Crystal; Symmetry; System; Theory; Remark; Result
rhombohedral Al2O3(11-23) with a rhombohedral InF3(10-14) overlayer; -; -; r²SCAN+rVV10 with HSE06 band edges; -; "VBO (film − the substrate) -3.27 eV; CBO (film − the substrate) -5.03 eV"
Pm-3m CsCl(110) on Fd-3m Si(111), fit 2; -; -; r²SCAN+rVV10 with HSE06 band edges; -; "VBO (film − the substrate) -3.11 eV; CBO (film − the substrate) 2.36 eV"
film of tetragonal NbRu(101) on tetragonal Ba3In2O6(001); -; -; r²SCAN+rVV10; this method failed a lab check: work of separation; W_sep 2.24 J/m²
ε-GaSe(0001) with a post-perovskite CaPtO3(010) overlayer; -; -; r²SCAN+rVV10 with HSE06 band edges; -; "VBO (film − the substrate) 0.618 eV; CBO (film − the substrate) 1.95 eV"
hexagonal PtSb(10-11)/hexagonal YCuO2(10-10) interface; -; -; r²SCAN+rVV10 with HSE06 band edges; this method failed a lab check: a barrier's change between two metals on one substrate; "n-type barrier height 2.29 eV; p-type barrier height 1.64 eV"
film of hexagonal Cd(10-10) on monoclinic SrGa4O7(100); -; -; r²SCAN+rVV10; -; "closest atomic contact across the interface 2.19 Å; interfacial dipole energy -1.36 eV"
bilayer with MoxW1−xTe2 (x = 0.75) on top of HfSe2; -; -; r²SCAN+rVV10; -; "interlayer binding energy 15.5 meV/Å²; interlayer distance d 3.68 Å; interface dipole potential step -0.125 eV"
R-3m GeSb2Te4(0001) on F-43m SiC(110); -; -; r²SCAN+rVV10; -; "W_sep 0.760 J/m²; closest atomic contact across the interface 2.20 Å; interfacial dipole energy -0.608 eV"
Co3Fe5; Im-3m, no. 229; partner: MgO(001), face: (1 0 0); a learned potential, on a structure that it relaxed and DFT didn't; -; "interfacial adhesion work W_adh with MgO(001) (relaxed and evaluated with an ML potential, without DFT relaxation) 1.92 J/m²; wetting ratio with MgO(001) from a machine-learned potential (structure relaxed with that potential, not with DFT) 0.32"
InxGa1−xSb (x = 0.125)/Al0.25Ga0.75As0.1875Sb0.8125 heterojunction grown on GaSb(001); -; -; HSE06 with spin–orbit coupling; -; "CBO (second layer − the first layer) 0.0678 eV; VBO (first layer − the second layer) 0.202 eV; calculated Eg(first layer) 0.453 eV; calculated Eg(second layer) 0.723 eV"
Ru3Pt/Al2O3; -; -; r²SCAN; "a learned potential made the glass; this method failed a lab check: effective work function on HfO₂"; metal gate effective work function 4.88 eV
InAs/In0.75Al0.25As0.875Sb0.125 heterojunction grown on InAs(001); -; -; HSE06 with spin–orbit coupling; -; "VBO (first layer − the second layer) -0.0488 eV; calculated Eg(first layer) 0.300 eV; calculated Eg(second layer) 0.552 eV"
cubic Si(110) with an orthorhombic Na2PtO2(001) overlayer; -; -; r²SCAN+rVV10 with HSE06 band edges; -; "VBO (film − the substrate) -0.258 eV; CBO (film − the substrate) 1.81 eV"
orthorhombic perovskite CaMnO3(010) with a cubic BaO(100) overlayer; -; -; r²SCAN+rVV10 with HSE06 band edges; -; "VBO (film − the substrate) 0.701 eV; CBO (film − the substrate) 2.02 eV"
I4/mmm K2MgH4(001) on P-4m2 HgCdTe2(001) [zincblende (100)]; -; -; r²SCAN+rVV10 with HSE06 band edges; -; "VBO (film − the substrate) -0.726 eV; CBO (film − the substrate) 3.44 eV"
Ir2Zr2Ca; I4/mmm, no. 139; -; r²SCAN; -; "shear modulus of elasticity 33 GPa; Young's modulus E 91 GPa"
film of hexagonal SrAgP(0001) on tetragonal Sr4As2O(101); -; -; r²SCAN+rVV10; -; "W_sep 1.01 J/m²; closest atomic contact across the interface 2.30 Å; interfacial dipole energy 0.909 eV"
rhombohedral SmSI(0001) with an orthorhombic La4O4Se3(100) overlayer; -; -; r²SCAN+rVV10 with HSE06 band edges; 4f levels left out; "VBO (film − the substrate) 1.64 eV; CBO (film − the substrate) 0.691 eV"
Fm-3m Au(111) on Cmcm La3TaO7(110); -; -; r²SCAN+rVV10; -; "closest atomic contact across the interface 2.22 Å; interfacial dipole energy 1.42 eV"
1L-ZrS2 in contact with VTe2; -; -; r²SCAN+rVV10; -; "unrelaxed interfacial cleavage energy 0.289 J/m²; monolayer–substrate separation 3.37 Å; WF of the contact 4.83 eV; vacuum level shift on adding the 2D layer 0.505 eV"
face-centered cubic Al(100)/orthorhombic CaSc2O4(100) interface; -; -; r²SCAN+rVV10 with HSE06 band edges; this method failed a lab check: a barrier's change between two metals on one substrate; "n-type barrier height 1.78 eV; p-type barrier height 3.42 eV"
orthorhombic CsPbBr3(010) with an orthorhombic Rb2PtS2(001) overlayer; -; -; r²SCAN+rVV10 with HSE06 band edges; -; "VBO (film − the substrate) 0.112 eV; CBO (film − the substrate) 0.855 eV"
film of face-centered cubic Pt(111) on trigonal AlPO4(0001), lattice match 3; -; -; r²SCAN+rVV10; -; closest atomic contact across the interface 2.08 Å
film of L12 VRh3(110) on cubic Y2O3(110); -; -; r²SCAN+rVV10; -; "closest atomic contact across the interface 1.81 Å; interfacial dipole energy 2.41 eV"